First-principles data

crystal; space group; case; functional; work function φ [eV]
Cu2HgIn2S5(100) surface; Cm; outermost layer HgS, subsurface In; r²SCAN; 3.91